First-principles data

Cu2GeO3 [C2/m] (temperature: 300) was studied in HSE06, where its lattice thermal conductivity along c at 300 K by the Boltzmann equation in HSE06 equals 6.11 W/(m K). Within an independent-particle absorption spectrum (r2SCAN, shifted to HSE06's gap), Rb3MgTiBr9 [P6_322, No. 182] is found to have a calculated height of the onset of absorption above the band gap of 0.14 eV, a birefringence at 589 nm of 0.018 and a refractive index at 589 nm of 2.02. Within r2SCAN+U, Zn2NiO4 [P4122] is found to have a volume of 10.0 Å³/atom. Within r²SCAN, Cu3Al [I4/mmm, No. 139] is found to have a spin polarisation of the current, negative for the minority spin of 0.00 %, a lowest plasma frequency of any direction of 8.28 eV, a highest plasma frequency of any direction of 8.91 eV, a resistivity times mean free path of 7.2 10⁻¹⁶ Ω m², a resistivity times mean free path, along the best axis of 7.2 10⁻¹⁶ Ω m² and a resistivity times mean free path, along the worst axis of 7.3 10⁻¹⁶ Ω m².